DFT results

Formula, Case, Method, Remark, ¹⁴N isotropic hyperfine coupling constant [MHz], Dipolar hyperfine coupling T of ¹⁴N (A∥ = A_iso + 2T) [MHz]
β-Si3N4, "P_Si center, charge 0, spin 1/2, about C1 symmetry, nucleus: N with 1 P at 1.68 Å and 2 Si at 1.74 to 1.76 Å, 1.68 Å from the atom with the most spin", r2SCAN on HSE06 geometries, this charge is never the stable one; in a test radical the isotropic part was over 25% off the all-electron value, 53.7, 2.25